Calculated properties

Task: estimate the HSE06 result for a neutral Ni-on-Cu antisite (next to 8 Al, 5 Cu and 1 Ni) in PtNi2Cu3Al6 (space group P4mm) (48-atom cell).
Answer: average DOS within approximately ±0.4 eV of the Fermi level 0.197 states/eV per atom

Task: estimate the r2SCAN result for Mn2Cr2V7Ta (space group I4mm).
Answer: volume 13 Å³/atom

Task: estimate the PBEsol result for Rh2CoSe6 (space group C2/m).
Answer: E_f -0.4 eV atom⁻¹

Task: estimate the PBEsol result for Zn10TiZr7Hf2 (space group I4mm).
Answer: incompressibility 121 GPa